DFT results

Q: What does r2SCAN ΔSCF give for Be_B in cubic BN (charge -1, atom: B with 4 N at 1.52 to 1.58 Å, 2.5 Å from the defect) (remark: such values missed their lab check, which had only other elements)?
A: The B 1s binding energy shift with respect to the pristine bulk is -0.78 eV, the initial-state contribution to the B 1s core-level shift relative to the perfect crystal is -0.79 eV and the final-state term of the B 1s CLS (referenced to the defect-free bulk) is 0.01 eV.

Q: What does r2SCAN ΔSCF on r2SCAN+rVV10 geometries give for a B atom (bonded to 3 F, and to O of the surface) of intact adsorbed BF3 on HfO2(001) (monoclinic, clean surface) (areal coverage of 0.95 per square nanometer) (remark: not checked against measurements; the surface is metastable, as it has a lower form; partly dissociated, with a bond stretched by over 18%; at best metastable, as a reacted form is lower; a bond of the surface opens)?
A: The B 1s binding energy shift relative to B bonded to 3 F in gas-phase BF3 is -2.80 eV, the B 1s binding-energy shift excluding final-state relaxation, relative to B coordinated to 3 F in gaseous BF3 is -0.32 eV and the final-state contribution to the B 1s core-level shift relative to B bonded to 3 F in gas-phase BF3 is -2.48 eV.

Q: What does r2SCAN ΔSCF on r2SCAN+rVV10 geometries give for a B atom (in BH2; bonded to 2 H, and to N and Ti of the surface) of the adsorbed product of the step BH3 → BH2* + H* on pristine TiN (100) facet (areal coverage of 0.86 per square nanometer) (remark: not checked against measurements; the product may have lower forms)?
A: The shift in B 1s core ionisation energy (binding energy plus adsorbate-free surface work function) relative to boron attached to 3 H in BH3 gas is -6.23 eV, the boron 1s chemical shift (initial-state part, relative to boron bonded to 3 H in BH3 vapour, after adding the work function of the surface without adsorbates) is -0.96 eV and the final-state (FS) term of the B 1s CLS (ref. B bound to 3 H in BH3 gas, adsorbate-free surface WF added) is -5.27 eV.

Task: estimate the r2SCAN ΔSCF on r2SCAN+rVV10 geometries result for a B atom (in BCl2; bonded to 2 Cl, and to O of the surface) of reacted BCl3 (split into BCl2 (on O) and Cl (on Zn)) on fluorinated wurtzite ZnO(10-10) slab, 11.9 F per nm² (areal coverage of 0.75 per square nanometer) (remark: not checked against measurements; the surface is metastable, as it has a lower form; other products may be lower).
Answer: B 1s binding energy shift relative to B bonded to 3 Cl in gas-phase BCl3 -0.46 eV, B 1s binding-energy shift excluding final-state relaxation, relative to B coordinated to 3 Cl in gaseous BCl3 0.60 eV and final-state contribution to the B 1s core-level shift relative to B bonded to 3 Cl in gas-phase BCl3 -1.06 eV